We ran optB88-vdW//rev-vdW-DF2 on the reaction Si2H6* → SiH3SiH2* + H* on Co/Si-terminated CoSi(100) precovered with 8.5 Cl per nm² (1.17 nm² cell) (remark: not checked against measurements; the surface itself rearranges; it may split as it lands; the layer rearranges into a higher form than its reference, and a lower one may exist) and found that its reaction energy for separately adsorbed reactants and products is 1.30 eV.
We ran collision-limit rate theory on PBE0-D3(BJ)//ωB97X-D3(BJ) on the abstraction reaction Hf(CH3O)4 + Br → Hf(CH3O)3(HCHO) + HBr in the gas phase (remark: not checked against measurements; no saddle was found, and the real rate may be far lower) and found that its upper bound on log10 k_HPL at 100 °C (k in cm³/molecule/s) is -9.7, its upper bound on log10 k_HPL at 200 °C (k in cm³/molecule/s) is -9.5, its upper bound on log10 k_HPL at 300 °C (k in cm³/molecule/s) is -9.5 and its upper bound on log10 k_HPL at 400 °C (k in cm³/molecule/s) is -9.4.
We ran r2SCAN+rVV10 on SiH3(NiPr2) on hydroxylated β-Ga2O3(010) (5.8 terminal and 5.8 bridging OH per nm²) (molecularly adsorbed at 0.73 per nm²) and found that its substrate deformation energy E_def,sub is 0.05 eV, its adsorbate contribution to the deformation energy is 0.07 eV, its adsorbate-surface interaction energy E_int at the adsorbed geometry is -1.02 eV and its change in nonlocal dispersion energy on adsorption is -0.49 eV.
When the band of the skeletal bend at N bonded to two C and Hf (mixed with the skeletal bend at Hf bonded to two N and two O; one mode per cell) at the reacting site before the step O-H* + (O)2Hf(NEtMe)2* → (O)3Hf(NEtMe)* + HNEtMe (earlier: Hf(NEtMe)4 binds at O-H and loses NEtMe as HNEtMe, then the grafted group loses NEtMe as HNEtMe to another O-H) on a-SiO2 with 4.1 surface OH sites per nm² (cell area 1.5 nm²) is calculated with r2SCAN+rVV10 (remark: not checked against measurements; one small patch, and a learned potential made the glass), the I_IR per cell (E ⊥ surface) is 4.5 km/mol.
We ran r2SCAN+rVV10//rev-vdW-DF2 on the reaction SiH3Cl* → SiH2Cl* + H* on Si-terminated tetragonal WSi2(112) precovered with 4.8 CH3 per nm² (1.24 nm² cell) (remark: the same calculation in rev-vdW-DF2 missed its lab check on clean surfaces' barriers; the surface itself rearranges; the layer rearranges into a higher form than its reference, and a lower one may exist) and found that its activation energy from the adsorbed reactant is 1.43 eV, its activation energy of the reverse reaction from the separately adsorbed products is 1.77 eV and its apparent activation barrier, referenced to the gas-phase reactant is 1.18 eV.
When tellurium grain-boundary diffusion along the CSL Σ5 (310)[001] symmetric tilt boundary in face-centred cubic rhodium is calculated with DFT (r2SCAN) (remark: this method missed its lab check; may depend on the cell's width), the total activation energy for diffusion along [001] is 1.70 eV, the minimum activation energy over directions, referenced to bulk diffusion is -1.44 eV and the Q_gb,min − Q_bulk + E_seg is -2.49 eV.
When platinum cobaltate delafossite ((10-11)-oriented single crystal, current direction [-12-10], completely diffuse boundary scattering at the surfaces) is calculated with r2SCAN + a Boltzmann size-effect model (remark: not checked against measurements; its bulk resistivity comes from a calculation that missed its lab check), the 295 K resistivity of a square nanowire, 5 nm × 5 nm cross-section is 9.57 μΩ·cm, the 295 K resistivity of a square nanowire, 10 nm × 10 nm cross-section is 6.38 μΩ·cm and the 295 K resistivity of a square nanowire, 20 nm × 20 nm cross-section is 4.63 μΩ·cm.
When thermal ALD NiSi grown on (010) NiSi terminated by both Ni and Si (b < a < c) with Ni(tmeda)Cl2 and SiH3CH3 dosed in that order (doses: 10 Pa for 2 s then 100 Pa for 10 s, with 5 s purges, tmeda: tetramethylethylenediamine) is calculated with a mean-field microkinetic model on optB88-vdW//rev-vdW-DF2 (worse than guessing on published processes) (remark: this model missed its lab check; growth from the precursor alone may be false; the model has no sink for the precursor's carbon, so any that stays limits growth; some by-products' volatility is assumed; saturation is unsure, as dense layers rebuild the surface; no growth of NiSi, with solid C favoured; that may be false, as this functional puts deposition too far uphill), the net per-cycle Ni growth at 100 °C is 0.00 atoms/nm² and the net per-cycle Si growth at 100 °C is 0.023 atoms/nm².
We ran RPBE at r2SCAN's lattice on B on C's site next to B on Si's site in 3C-SiC (space group F-43m) (3C polytype, charge -1, C3v symmetry, local vibrational mode: the 2nd highest of 2, 2-fold degenerate, in a phonon gap) (remark: its lab check passed, but had no case like this) and found that its wave number within the harmonic approximation is 720 cm⁻¹.
When the Ru/o-HfO2/Ru stack in short circuit ((111)-oriented Pca2_1 film, (0001)-oriented metal) (6 cation planes thick, hcp Ru strained to fit the film, abrupt single-domain model, polarization counted from cubic fluorite, with 1 O added for each outermost cation at its top interface, polarized toward the top interface) is calculated with RPBE on r2SCAN+rVV10 geometries (remark: not checked against measurements), the out-of-plane electric field E_z inside the film (negative if antiparallel to P) is 5.5 MV/cm.
When the cleavage of the Si–O bond by aqueous HF2⁻ in the Si(OSiH3)(OH)2-OSiH3 cluster model of SiO2 (1 M etchant, 4 more waters treated explicitly, associative channel) is calculated with PBE0-D3(BJ)/SMD//B3LYP-D4 (remark: this method missed its lab check), the largest free energy barrier at 25 °C measured from the reactants or any preceding minimum is 47.3 kJ mol⁻¹ and the log10 of the per-bond transition state theory rate in s⁻¹ at 25 °C in 1 M etchant is 4.5.
When Mo(N(CH3)2)4 adsorbed on Mo(321) precovered with 6.6 CO per nm² (surface cell area 1.67 nm²) is calculated with RPBE//rev-vdW-DF2 (remark: the same calculation in rev-vdW-DF2 missed its lab check on clean surfaces; the layer rearranges into a higher form than its reference, and a lower one may exist), the adsorption energy ΔE_ads (exothermic negative) is 0.56 eV.
We ran PBEsol on HSE06 geometries on the niobium–aluminum complex (Nb_Hf–Al_Hf) in m-hafnium oxide (charge +1, spin 1/2, about C1 symmetry, nucleus: O with 3 Hf at 2.03 to 2.16 Å, 2.76 Å from the atom with the most spin) (remark: a lower, rearranged state exists) and found that its isotropic hyperfine interaction with the oxygen-17 nucleus is -6.30 MHz, its ¹⁷O dipolar hyperfine coupling T (A∥ = a_iso + 2T) is -11.1 MHz, its eQV_zz/h at the ¹⁷O nucleus is 1.07 MHz and its ∫(ρ↑ − ρ↓) dV over the atom's Voronoi cell is 0.070 electrons.
We ran r2SCAN+rVV10 on a Mo atom (bonded to 3 C, and to O and 3 Ru of the surface) of intact adsorbed Mo(C6H6)2 on Ru(0001)-(2×2) with 0.25 ML of O in hcp sites (adsorption density 0.99 nm⁻²) (remark: partly dissociated, with a bond stretched by over 18%; at best metastable, as a reacted form is lower; a bond of the surface opens) and found that its shortest Mo–C bond length is 2.20 Å, its max. Mo-C bond distance is 2.54 Å, its Mo–O bond length to the surface is 1.96 Å, its shortest Mo(adsorbate)–Ru(surface) bond length is 2.26 Å, its max. Mo-Ru bond length (adsorbate-substrate) is 2.90 Å and its height above the topmost non-hydrogen atom of the adsorbate-free surface is 0.8 Å.
When perovskite-phase SrZrO3 with 1 magnesium substituted for zirconium and 1 oxygen vacancy for every 8 formula units (lowest-energy configuration found, zero stress, space group P1) is calculated with r2SCAN+rVV10 (remark: not checked against measurements), the effective coordination number (ECoN) of Zr is 5.8, the largest zirconium shift from the ideal position is 0.18 Å, the mean bond distance around Mg is 2.039 Å, the min. Mg bond length is 1.961 Å, the effective coordination number (ECoN) of Mg is 4.9 and the largest magnesium shift from the ideal position is 0.14 Å.
We ran CCSD(T) with measured sublimation enthalpies and rev-vdW-DF2's formation energy of the solid on the reaction 8 Ti(CH3)Cl3(g) + 2 SiH4(g) → TiSi2(s) + 3 TiCl4(g) + 4 TiCl3(g) + 8 CH4(g) and found that its ΔH_r at 298 K is -4.22 eV.
We ran DFT (r2SCAN) on a Ga atom (bonded to 4 O; 3.78 Å from the defect) at an O vacancy with one H 3.2 Å away (charge -1; as H on metal; the missing O was bonded to 3 Ga; the metals nearest to the vacant site are Ga at 1.6 Å, In at 1.8 Å, Ga at 2.1 Å, Ga at 3.1 Å and Ga at 3.4 Å) in non-crystalline In-Ga oxide of metal composition In:Ga = 1:5 (remark: such values missed their lab check; a learned potential made the glass; metals trap two of the electrons, and in HSE06 such forms are almost never as stable as charge +1) and found that its C_Q(⁷¹Ga) is -16.9 MHz and its EFG asymmetry parameter η is 0.29.
When DB_Si (Ge2O back-bond configuration) near the Si0.75Ge0.25(001)/SiO2/HfO2 interface (Si0.75Ge0.25 at the in-plane lattice constant of Si) (0.4 Å into the Si0.75Ge0.25 from interface 4, the lower (001) face of Si0.75Ge0.25 against SiO2, total charge 0, reaction: Si• + HF → Si-F + H) is calculated with HISS (remark: one path at one site in one model; the released atom ends up bonded, not free; an end point may not be fully relaxed; not checked against measurements), the E_FS − E(DB⁰) − E(HF, gas) is -1.91 eV.
When the hydrogen–sulfur complex (H_i–S_C) in diamond (carbon) (charge 0, spin 1/2, about Cs symmetry, nucleus: C with 4 C at 1.53 to 1.56 Å, 3.06 Å from the atom with the most spin, mean of 2 alike) is calculated with r2SCAN on HSE06 geometries, the ∫(ρ↑ − ρ↓) dV over the atom's Voronoi cell is 0.009 electrons.
When Cd on Ga's site next to In on Ga's site in wurtzite GaN (space group P63mc) (charge 0, spin 1/2, about Cs symmetry, nucleus: Ga with 4 N at 1.94 to 1.95 Å, 4.36 Å from the atom with the most spin, mean of 2 alike) is calculated with DD-PBE0 on HSE06 geometries (remark: the isotropic part lacks core polarization), the isotropic hf interaction constant a of ⁶⁹Ga is -10.8 MHz and the dipolar hyperfine coupling T(⁶⁹Ga) (A∥ = A_iso + 2T) is 0.71 MHz.
We ran PBEsol ΔSCF on r2SCAN geometries on an O atom (bonded to 3 Al at 1.80 to 1.90 Å; 3.8 Å into the amorphous Al2O3 from the electrode's outer plane) in a stack of amorphous Al2O3 between TaN(001) electrodes (remark: atoms' shifts narrowly missed their lab check; one small model of the interface; the stack has a lower, rebuilt form; the oxide's binding energies are probably too high) and found that its O 1s XPS peak position in binding energy (E_F = 0, calibrated to one measured peak) is 532.06 eV.
We ran DFT (PBEsol) on the band of the Hf-Cl stretch of Cl bonded to Hf and Ir (one mode per cell) at the reacting site after the step HfCl4 → HfCl3* + Cl* on bare Ir(111) surface (cell area 1.0 nm²) (remark: the product may have lower forms) and found that its d_avg of the bonds involved in the stretching mode is 2.402 Å.
We ran HISS on an O vacancy with added 2 H near the interface of SiO2 on Si0.75Ge0.25(001) strained to Si (in the Si0.75Ge0.25, 0.3 Å away from interface 1) (remark: one site in one model; shallow levels aren't counted) and found that its lowest-energy charge state over the entire Si0.75Ge0.25 bandgap is 0.00 e.
We ran r2SCAN+rVV10 on rescaled PBEsol geometries on the bismuth impurity atom on the (111) facet of copper (space group Fm-3m, #225) (stepped (557) without reconstruction, close-packed A step with fourfold microfacet, 12.4 Å terrace width, 7.6 Å of step per Bi) (remark: this method missed its lab check) and found that its step-edge binding energy E_b (most favourable terrace site to most favourable step site, positive for attraction to the step) is 0.49 eV, its change in step line energy upon Bi segregation from the terrace to the step edge is -65 meV/Å, its base-10 logarithm of the occupation of the most favourable step site relative to the most favourable terrace site (dilute Boltzmann approximation, 25 °C) is 8.3, its base-10 logarithm of the occupation of the most favourable step site relative to the most favourable terrace site (dilute Boltzmann approximation, 200 °C) is 5.2 and its base-10 logarithm of the occupation of the most favourable step site relative to the most favourable terrace site (dilute Boltzmann approximation, 400 °C) is 3.7.